Calculated properties

## biaxially strained H-covered Si(001)-(2×1), ε = +3.0%, reaction BH3(g) + H* → BH2* + H2(g) (exchange with a surface group; the two bonds swap partners) at a surface Si atom, 2.51 nm² surface cell
HSE06-D3(BJ)//r2SCAN+rVV10 results
remark: not checked against measurements; a higher saddle may lie on the way; the saddle covers only a later part of the step
activation barrier (from the adsorbed state): 0.81 eV
transition-state energy (relative to the separated reactants): -0.12 eV
reverse barrier (from the adsorbed products): 0.08 eV
overall barrier (largest rise from any state to a later one, desorption included): 0.81 eV

## fluorinated β-Ga2O3(010), with 11.6 F per nm², ligand transfer F* + HBr → Br* + HF, which hands Br to a top Ga atom (originally bonded to 3 F and 2 O), 1.37 nm² cell
RPBE//r2SCAN+rVV10 results
remark: r2SCAN+rVV10 missed its lab check on barriers; the barrier may be largely the molecule's release from another site; the surface is metastable, as it has a lower form; this method's largest rise lies between other states
activation barrier (from the adsorbed state): -0.01 eV
transition-state energy (relative to the separated reactants): 0.00 eV
reverse barrier (from the adsorbed products): 0.80 eV
overall barrier (largest rise from any state to a later one, desorption included): 0.42 eV

## amorphous TiO2 with 4.1 OH per nm² plus the O-MoO2Cl* groups left by O-H* + MoO2Cl2 → O-MoO2Cl* + HCl, reaction MoO2Cl* + H2 → MoHO2* + HCl, 1.46 nm² supercell
ωB97M-V//r2SCAN+rVV10 results
remark: not checked against measurements; one patch of a glass that a learned potential made; the precursor's own reaction is doubtful
activation barrier (from the adsorbed state): 1.41 eV
transition-state energy (relative to the separated reactants): 1.35 eV
reaction energy (from the separated reactants to the adsorbed products): 0.57 eV
reaction energy (from the separated reactants to the separated products): 0.95 eV
desorption energy of the gaseous product: 0.38 eV

## amorphous SiO2 surface with a coverage of 4.1 OH/nm², etch step (*O)2SiF2 + CH2F2(g) → (*O)SiF3 + *OCH2F (CH2F2 breaking the Si-O back bond; once the site has reacted with 1 HF), central Si with r(Si–F) = 1.57, 1.58 Å and r(Si–O) = 1.60, 1.61 Å before reaction, scissile bond 1.61 Å, A_cell = 1.45 nm²
rev-vdW-DF2//r2SCAN+rVV10 results
remark: r2SCAN+rVV10 missed its lab check on barriers; one patch of a glass that a learned potential made; one site of one small amorphous model; the surface is metastable, as it has a lower form
activation barrier (from the adsorbed state): 2.24 eV
transition-state energy (relative to the separated reactants): 1.79 eV
reverse barrier: 2.20 eV

## bare TiN(100), reaction Mo(NMe2)4 → C8H23MoN4* + H* (by C-H scission, on the surface's metal atoms; Mo(NMe2)4 = tetrakis(dimethylamido)molybdenum) at a full inhibitor layer of aniline (bound by aniline → C6H6N* + ½ H2; 4.5 per nm²), 1.78 nm² cell
r2SCAN+rVV10 results
remark: not checked against measurements; from a constrained structure, not a true saddle; its electronic state is in doubt; the inhibitors move aside, over an unknown barrier
activation barrier (from the adsorbed state): 4.31 eV

## clean Mo(110), reaction aniline → NHPh* + H* (dissociative adsorption), 1.12 nm² surface cell
r2SCAN+rVV10 results
remark: this method missed its lab check on barriers
activation barrier (from the adsorbed state): 0.92 eV
transition-state energy (relative to the separated reactants): -2.55 eV
reverse barrier: 0.97 eV

## H-terminated Si0.5Ge0.5(001)-(2×1) apart from the reaction site, reaction Cl* + H* → HCl(g) (recombinative desorption) at the two atoms of one dimer (Si-Cl and Si-H), 2.46 nm² surface cell
ωB97M-V//r2SCAN+rVV10 results
remark: r2SCAN+rVV10 missed its lab check on barriers; no saddle was found; one random arrangement of the alloy
activation barrier: 3.15 eV

## H-covered 4H-SiC(11-20), reaction SiCl2(g) + H* → SiHCl2* (insertion in a surface bond) at a surface Si atom, 1.07 nm² cell
ωB97M-V//r2SCAN+rVV10 with a CCSD(T) cluster correction results
remark: not checked against measurements
activation barrier (from the adsorbed state): 0.90 eV
transition-state energy (relative to the separated reactants): 0.42 eV
reverse barrier: 1.98 eV
overall barrier (largest rise from any state to a later one): 0.90 eV